DFT results

Crystal; Symmetry; System; Method; Remark; Result
PNbS4 (100) surface; I-4; slab thickness = 5.6 Å; PBEsol; doubtful: the cells may differ in a second way, such as a distortion that only some of them made, so their differences needn't come from the stated change; "nearest-neighbor distance averaged over all atoms 2.115 Å; slab thickness between the outermost nuclei 5.966 Å; shortest interatomic distance 1.924 Å"
CuMgS2 (100) surface; C2/m; slab thickness = 13.3 Å; PBEsol; -; "nearest-neighbor distance averaged over all atoms 2.359 Å; slab thickness between the outermost nuclei 11.93 Å; shortest interatomic distance 2.297 Å"
half-Heusler LuPtBi; F-43m; (110) surface, 11.5 Å film; LDA; -; "nearest-neighbor distance averaged over all atoms 2.760 Å; slab thickness between the outermost nuclei 9.669 Å; shortest interatomic distance 2.635 Å"
LuRu2Si2 (100) surface; I4/mmm; slab thickness = 6.2 Å; PBE; -; "nearest-neighbor distance averaged over all atoms 2.498 Å; slab thickness between the outermost nuclei 4.216 Å; shortest interatomic distance 2.327 Å"
α-Ti3O5 (001) surface; -; slab thickness = 5.0 Å; PBEsol; -; "nearest-neighbor distance averaged over all atoms 1.853 Å; slab thickness between the outermost nuclei 3.107 Å; shortest interatomic distance 1.787 Å"
TaGe2; P6222; (0001) surface, 9.1 Å film; PBE; -; "nearest-neighbor distance averaged over all atoms 2.618 Å; slab thickness between the outermost nuclei 7.290 Å; shortest interatomic distance 2.568 Å"
Co2Sb (100) surface; P4/nmm; slab thickness = 3.7 Å; PBEsol; -; "nearest-neighbor distance averaged over all atoms 2.390 Å; slab thickness between the outermost nuclei 2.988 Å; shortest interatomic distance 2.265 Å"
TiGeSb; P4/nmm; (100) surface, 7.4 Å film; PBEsol; -; "nearest-neighbor distance averaged over all atoms 2.678 Å; slab thickness between the outermost nuclei 5.594 Å; shortest interatomic distance 2.578 Å"
CSi3 (11-20) surface; P3m1; slab thickness = 3.4 Å; PBE; -; "nearest-neighbor distance averaged over all atoms 1.911 Å; slab thickness between the outermost nuclei 2.721 Å; shortest interatomic distance 1.770 Å"
TiPt2TeSSe4; -; sheet; r2SCAN; -; "nearest-neighbor distance averaged over all atoms 2.489 Å; thickness t measured between outermost atomic centres 3.458 Å; length of lattice vector a 3.677 Å; lattice constant b 18.48 Å; average distance from S to its 3 nearest neighbors 2.401 Å; average distance from Te to its 3 nearest neighbors 2.748 Å"
KCoMnAs2 (100) surface; I-4m2; slab thickness = 5.7 Å; PBEsol; -; "nearest-neighbor distance averaged over all atoms 2.501 Å; slab thickness between the outermost nuclei 4.491 Å; shortest interatomic distance 2.218 Å"
CdHgS2; P3m1; (11-20) surface, 8.3 Å film; PBEsol; -; "nearest-neighbor distance averaged over all atoms 2.478 Å; slab thickness between the outermost nuclei 6.591 Å; shortest interatomic distance 2.442 Å"
In; -; (001) film, about 13 Å thick, with titanium in place of the outermost indium; PBE; -; "nearest-neighbor distance averaged over all atoms 2.900 Å; thickness t measured between outermost atomic centres 9.627 Å; distance from a substituted site to the nearest host atom in the film 2.799 Å"
HfTa2C3; P-3m1; (10-10) surface, 8.3 Å film; PBE; -; "nearest-neighbor distance averaged over all atoms 2.096 Å; slab thickness between the outermost nuclei 7.098 Å; shortest interatomic distance 1.993 Å"
GaN (10-10) surface; -; slab thickness = 5.6 Å; PBE; -; "nearest-neighbor distance averaged over all atoms 1.863 Å; slab thickness between the outermost nuclei 3.679 Å; shortest interatomic distance 1.837 Å"
FeB-type YNi (001) surface; Pnma; slab thickness = 8.2 Å; PBE; -; "nearest-neighbor distance averaged over all atoms 2.614 Å; slab thickness between the outermost nuclei 6.901 Å; shortest interatomic distance 2.442 Å"
MnVBi2 (11-20) surface; P-3m1; slab thickness = 4.2 Å; PBE; -; "nearest-neighbor distance averaged over all atoms 2.809 Å; slab thickness between the outermost nuclei 3.045 Å; shortest interatomic distance 2.808 Å"
MoCo2B4 (100) surface; Immm; slab thickness = 6.0 Å; PBE; -; "nearest-neighbor distance averaged over all atoms 1.915 Å; slab thickness between the outermost nuclei 4.755 Å; shortest interatomic distance 1.716 Å"
AlP; -; sheet; PBEsol; -; "nearest-neighbor distance averaged over all atoms 2.267 Å; thickness t measured between outermost atomic centres 0.000 Å; average distance from Al to its 3 nearest neighbors 2.267 Å"
zinc blende CdO (110) surface; -; slab thickness = 10.9 Å; PBE; -; "nearest-neighbor distance averaged over all atoms 2.182 Å; slab thickness between the outermost nuclei 9.143 Å; shortest interatomic distance 2.108 Å"
NiCuAl3 (11-20) surface; P3m1; slab thickness = 4.1 Å; PBEsol; -; "nearest-neighbor distance averaged over all atoms 2.424 Å; slab thickness between the outermost nuclei 2.220 Å; shortest interatomic distance 2.407 Å"
EuGe2-type SrGe2 (11-20) surface; -; slab thickness = 8.4 Å; PBE; -; "nearest-neighbor distance averaged over all atoms 2.801 Å; slab thickness between the outermost nuclei 6.699 Å; shortest interatomic distance 2.533 Å"
TlGa3Ge4Te4; Cm; sheet, 2 layers; PBE+D3(BJ); -; "nearest-neighbor distance averaged over all atoms 2.548 Å; thickness t measured between outermost atomic centres 20.31 Å; average layer-to-layer distance 11.69 Å"
FePt; R-3m; (11-20) surface, 6.7 Å film; PBEsol; -; "nearest-neighbor distance averaged over all atoms 2.560 Å; slab thickness between the outermost nuclei 5.260 Å; shortest interatomic distance 2.489 Å"